Within PET-MAD-S 1.6 (machine-learned potential), Y4AsSb2Se in P2/m is found to have a lowest zone-centre optic mode frequency (negative when imaginary) of 66.47 cm⁻¹. Within DFT (PBEsol), MnRu3Al2 in No. 123 (remark: not the ground state) is found to have an elastic constant C13 of 167.2 GPa, an elastic constant C33 of 357.1 GPa, an elastic constant C44 of 149.0 GPa, a largest on-site spin moment of 2.461 Bohr magnetons, an atomic orbital magnetic moment (most magnetic element) of 0.026 Bohr magnetons and a polycrystalline Poisson's ratio ν (Hill average) of 0.272. Within DFT-LDA, CdZn3SSe3 in No. 8 is found to have an average electron effective mass of 0.09 m_0. Within WC, Rb2PbBr2I2 in No. 139 is found to have an average electron effective mass of 0.23 m_0. Within DFT (PBEsol), RbKCdO2 in No. 107 is found to have an enthalpy of formation of -1.12 eV per atom. Within MACE-MPA-0 (machine-learned potential), RuSn2 in No. 123 is found to have a bulk modulus of 93 GPa. LaIr2Sn2 in No. 139 was studied in DFT (r2SCAN), where its elastic constant C33 equals 188.7 GPa, its elastic constant C44 equals 58.09 GPa, its polycrystalline Poisson's ratio ν (Hill average) equals 0.302, its polycrystalline P-wave velocity equals 4.145 km s⁻¹, its S-wave velocity of the polycrystalline material equals 2.207 km s⁻¹ and its elastic Debye temperature θ_D equals 261.6 K. Within M06-SX, SrMoS4 in No. 141 is found to have a computed bandgap energy of 2.09 eV.